First-principles data

Task: estimate the vdW-DF2 result for P2Te3 (C2/m).
Answer: volume 30.7 Å³/atom